Crystal; Symmetry; Method; Theoretical band gap [eV]
RbPbF3; Pnma; r²SCAN; 3.8
Ca3AlN3; C2/m, No. 12; r²SCAN; 2.2
CaSnF6; R-3; r2SCAN+rVV10; 6.6
CuMnO3F; Imma, No. 74; r²SCAN; 0.0
Rb2O2; Immm, No. 71; HSE; 3.4
CuI2Cl; Cm, No. 8; HSE; 1.3
AcN; Fm-3m, No. 225; GGA-PBE; 0.0
Na2LaBiTe4; C2, No. 5; HSE; 1.3